When a 2D sheet of tolbachite (CuCl2) (2 layers thick) is calculated with DFT-LDA, the work function is 6.79 eV.
We ran hybrid DFT (HSE06) on a (111)-oriented L12 Pd3Sn surface (9.2 Å thick) and found that its work function is 4.80 eV.
When a (010)-oriented MnFe3 surface (Cmmm, No. 65) (6.0 Å thick) is calculated with DFT (PBE) (remark: doubtful), the work function is 4.81 eV.
When the (10-10) surface of WAl5 (P6322) (12.8 Å film) is calculated with DFT (PBE), the work function is 4.11 eV.
We ran DFT (r2SCAN) on a (001)-oriented Sr2CuO3 surface (Immm, No. 71) (19.0 Å thick) and found that its work function is 1.98 eV.
When a (100)-oriented monoclinic WP2 surface (3.7 Å thick) is calculated with DFT (PBE), the work function is 4.71 eV.
We ran DFT (PBEsol) on a (010)-oriented film of MgIn2 (film thickness ca. 9 Å, Miller indices {001} in the underlying tetragonal lattice, Al substitution at the outermost In positions) (remark: doubtful) and found that its work function is 3.95 eV.
When the (001) surface of MoFe2B4 (Immm) (6.3 Å film) is calculated with DFT (PBEsol), the work function is 4.66 eV.